Simulation summary

Cu3SCl (space group Pm-3m, #221) by r2SCAN -> calculated direct band gap 1.97 eV
BaPtGa (space group P213, #198) by r2SCAN -> volume per atom 27.1 Å^3/atom
ScCrF5 (space group P-1) by PBEsol -> bandwidth W of the frontier d manifold 0.61 eV, largest hopping integral in the frontier d bands 0.070 eV, frontier d-level spread 0.12 eV
CrClF (space group Pmmn, #59) by PBE -> calculated density 2.53 g/cm^3, formation energy with respect to competing phases 163 meV per atom, atomisation energy per atom 3.78 eV atom⁻¹
Cs2C7N10 (space group P1, #1) by r2SCAN+rVV10 -> G 14 GPa, elastic modulus (E) 35 GPa
CrO2H (space group R-3m, #166) by r2SCAN+rVV10 -> net spin moment 0.00 Bohr magnetons per atom
ZnAlPSe (space group Pmc21, #26) by DD-RSH-CAM with spin-orbit coupling -> calculated bandgap energy 3.41 eV
BaInPb (space group P63/mmc) by r2SCAN -> volume per atom 35.9 Å^3/atom
TeOF2 (space group P41, #76) by r2SCAN+rVV10 -> heat of formation -1.81 eV atom⁻¹
Hf4Fe5Co2Ni (space group P2, #3) by r2SCAN -> net spin moment 0.98 Bohr magnetons per atom
BaTh(BO3)2 (space group R-3c) by HSE06 -> calculated direct band gap 6.10 eV
Re2NiIr2 (space group I4/mmm, #139) by r2SCAN -> calculated bandgap energy 0.00 eV
P2O5 (space group Cm, #8) by r2SCAN+rVV10 -> dn_avg/dP 12.30 10⁻³ per GPa, max. stress optical coefficient (SOC) 6.13 per TPa, maximum acousto-optic figure of merit M2 for longitudinal waves 7.56 10⁻¹⁵ s³/kg, highest value of the Brillouin figure n⁷p²/(ρv) 164 10⁻⁹ m² s/kg
Li4Fe3CrO8 (space group R-3m, #166) by r2SCAN+U -> stabilisation energy of non-collinear magnetic order with respect to the lowest-energy collinear order 0.0 meV per magnetic atom, non-collinear energy gain ΔE at fixed cell and atomic positions 0.0 meV per magnetic atom, energy gain of noncoplanar order over the lowest coplanar or collinear state 0.0 meV per magnetic atom, stabilization energy of the most stable spin configuration found, collinear or not, relative to the trial's own configuration 0.0 meV per magnetic atom, m_net per magnetic atom (spins free to rotate) 3.00 μ_B, magnetization allowing for noncollinear spins 0.97 T
CaCu5-type YFe5 (space group P6/mmm) by r2SCAN -> net spin moment 2.03 Bohr magnetons per atom
Li8Bi2PdO10 (space group C2/m, #12) by HSE06 -> calculated bandgap energy 2.57 eV
LaIr2Ge2 (space group C2/m, #12), spin polarisation off by r2SCAN -> volume per atom 20.7 Å^3/atom
Ba3Al2Ge3 (space group Cmcm, #63) by r2SCAN -> heat of formation -0.56 eV atom⁻¹
W2Ni3Os3 (space group P-6m2, #187) by PBE -> calculated density 17.08 g/cm^3, formation energy with respect to competing phases 43 meV per atom, atomisation energy per atom 7.08 eV atom⁻¹, DOS at the Fermi level 0.65 per eV per atom
rock-salt MgSe (space group Fm-3m, #225) by r2SCANh -> net spin moment 0.00 Bohr magnetons per atom
Li3CuS2 (space group P3m1, #156) by r2SCAN -> heat of formation -1.09 eV atom⁻¹
CaHgO2 (space group R-3m) by HSE06 -> calculated bandgap energy 3.81 eV
Na4GeO5 (space group P-1, #2) by a learned potential, on a structure that the potential relaxed and DFT didn't -> volume of the MLFF-optimized structure without DFT optimization 13.59 Å^3/atom, ΔEf with both energy and relaxation from an ML potential instead of DFT -1.711 eV atom⁻¹, ΔE_MLIP vs. competing phases (MLIP-relaxed, not DFT-relaxed) 76 meV per atom
Cr4Se3S (space group P2, #3) by HSE06 -> calculated bandgap energy 1.52 eV